First-principles data

PBEsol gives a neutral C vacancy (site 3 of 3) in Ta2NbC3 (P-3m1) (48-atom cell) a mean density of states in a window of roughly ±0.4 eV centred on EF of 0.335 states/eV per atom.
r2SCAN gives calcium replacing strontium in CrCuSrAs₂ (I4̄m2) (1 of 5 replaced) a mean density of states in a window of roughly ±0.4 eV centred on EF of 0.380 states/eV per atom, a near-EF spin polarization of 89.86 %, a cell spin magnetic moment of 15 Bohr magnetons and a highest spin magnetic moment among all atomic sites of 3.249 Bohr magnetons.
r2SCAN predicts that Bi₂In₃ScO₄ (Amm2) has a mean density of states in a window of roughly ±0.4 eV centred on EF of 0.232 states/eV per atom.
BEEF-vdW gives AlCuPt₂ (P4/mmm) a mean density of states in a window of roughly ±0.4 eV centred on EF of 0.218 states/eV per atom.
r2SCAN+rVV10 gives Sc₇Te (Cmcm) a mean density of states in a window of roughly ±0.4 eV centred on EF of 1.190 states/eV per atom.
r2SCAN+D3(BJ) predicts that Sc₅Y₃C₂N₂S₄ (Cm) has a mean density of states in a window of roughly ±0.4 eV centred on EF of 0.245 states/eV per atom and an enthalpy of mixing ΔH_mix from the P2/m end members Y₄CNS₂ and Sc₄CNS₂ of 38.08 meV/atom.
OFR2 predicts that neutral antisite gold on the indium sublattice in In₃AgAu₂Ca₃ (P31m) (27-atom supercell) has a mean density of states in a window of roughly ±0.4 eV centred on EF of 0.503 states/eV per atom.
r2SCAN gives PdTa₅ (P4/mmm) a mean density of states in a window of roughly ±0.4 eV centred on EF of 0.925 states/eV per atom.
r2SCAN+SOC gives GaY₄TeSe₂ (P2/m) a mean density of states in a window of roughly ±0.4 eV centred on EF of 0.351 states/eV per atom.
r2SCAN gives a neutral oxygen interstitial in GaPdBa (P6₃/mmc) (24-atom supercell) a mean density of states in a window of roughly ±0.4 eV centred on EF of 0.670 states/eV per atom.
PBEsol predicts that gold replacing nickel in Al₃CuNiCo (P4mm) (1 of 4 replaced) has a mean density of states in a window of roughly ±0.4 eV centred on EF of 0.342 states/eV per atom, a near-EF spin polarization of 1.79 %, a cell spin magnetic moment of 1.746 Bohr magnetons and a highest spin magnetic moment among all atomic sites of 0.504 Bohr magnetons.
LDA gives Zr2TiMoSe8 (C2/m) a mean density of states in a window of roughly ±0.4 eV centred on EF of 0.541 states/eV per atom.